Computed values

r2SCAN linear response run on CaReO3 (Pnma), transition: Néel finished: Curie-Weiss temperature by linear response = -861 K, magnon bandwidth by linear response = 239 meV, magnon speed by linear response = 83.8 km/s
PBE linear response run on rhombohedral Zr-Fe-Al compound Zr2FeAl3 (R-3m), transition: Curie finished: Curie-Weiss temperature by linear response = 253 K
r2SCAN linear response run on KRhF6 (R-3) finished: Curie-Weiss temperature by linear response = -2 K
r2SCAN linear response run on tetragonal MnCo2PdN (manganese cobalt palladium nitride) (P4/mmm), transition: Curie finished: Curie-Weiss temperature by linear response = 944 K, magnon bandwidth by linear response = 517 meV, spin-wave stiffness by linear response = 273 meV Å²
r2SCAN linear response run on cubic K2UTcO6 (potassium uranium technetium oxide) (Fm-3m), transition: Néel finished: Curie-Weiss temperature by linear response = -266 K
PBE+U linear response run on orthorhombic MnFe2O4 (manganese iron oxide) (Imma), transition: Curie finished: Curie-Weiss temperature by linear response = -1072 K, magnon bandwidth by linear response = 157 meV, spin-wave stiffness by linear response = 485 meV Å² [measured: MnFe2O4 (spinel, Fd-3m): Curie-Weiss temperature 580 K (polycrystal, magnetic susceptibility)]
PBE linear response run on half-Heusler PdMnSb, transition: Curie finished: Curie-Weiss temperature by linear response = 937 K
r2SCAN linear response run on monoclinic TlFeTe2 (thallium iron telluride) (C2/m) finished: Curie-Weiss temperature by linear response = -1922 K
PBE+U linear response run on cubic FeAuF6 (iron gold fluoride) (Fm-3m), transition: Curie finished: Curie-Weiss temperature by linear response = -506 K, magnon bandwidth by linear response = 329 meV, spin-wave stiffness by linear response = 1016 meV Å²
r2SCAN linear response run on tetragonal FrRaCrF5 (francium radium chromium fluoride) (I4/mmm), transition: Néel finished: Curie-Weiss temperature by linear response = -244 K
PBE linear response run on cubic Mn-Co-Rh compound Mn2CoRh (Fm-3m), transition: Curie finished: Curie-Weiss temperature by linear response = 399 K, magnon bandwidth by linear response = 472 meV
r2SCAN linear response run on orthorhombic Cr2OCl2 (Fddd), transition: Néel finished: Curie-Weiss temperature by linear response = -147 K
PBE linear response run on tetragonal Ba3Mn2Ni4P6 (barium manganese nickel phosphide) (I4/mmm), transition: Néel finished: Curie-Weiss temperature by linear response = -2225 K
PBE linear response run on LiMnAuAl (F-43m), transition: Curie finished: Curie-Weiss temperature by linear response = 1045 K, magnon bandwidth by linear response = 164 meV
r2SCAN linear response run on tetragonal MnBe4N4F (I-4), transition: Curie finished: Curie-Weiss temperature by linear response = 79 K, magnon bandwidth by linear response = 46 meV, spin-wave stiffness by linear response = 72 meV Å²
r2SCAN linear response run on tetragonal WBO4 (I4_1/amd), transition: Néel finished: Curie-Weiss temperature by linear response = -292 K, magnon bandwidth by linear response = 160 meV, magnon speed by linear response = 45.1 km/s
r2SCAN linear response run on inverse spinel Fe2MgO4 (Imma), transition: Curie finished: Curie-Weiss temperature by linear response = -1232 K, magnon bandwidth by linear response = 131 meV
r2SCAN linear response run on monoclinic Ru2BaO5F2 (C2), transition: Néel finished: Curie-Weiss temperature by linear response = -1107 K
r2SCAN linear response run on cubic Cs2CoPdF6 (cesium cobalt palladium fluoride) (Fm-3m), transition: Curie finished: Curie-Weiss temperature by linear response = -499 K, magnon bandwidth by linear response = 157 meV, spin-wave stiffness by linear response = 1734 meV Å²
r2SCAN linear response run on tetragonal Rb3Mn2Cl7 (rubidium manganese chloride) (I4/mmm) finished: Curie-Weiss temperature by linear response = -210 K
PBE linear response run on Rh2MnSi (Fm-3m), transition: Curie finished: Curie-Weiss temperature by linear response = 479 K, magnon bandwidth by linear response = 63 meV, spin-wave stiffness by linear response = 219 meV Å²
PBE linear response run on orthorhombic CuMnSe2 (copper manganese selenide) (Pna2_1), transition: Curie finished: Curie-Weiss temperature by linear response = 317 K
r2SCAN linear response run on FeOF (Pmn21), transition: Néel finished: Curie-Weiss temperature by linear response = -1468 K
r2SCAN linear response run on triclinic CsFeO3 (cesium iron oxide) (P-1), transition: Curie finished: Curie-Weiss temperature by linear response = -357 K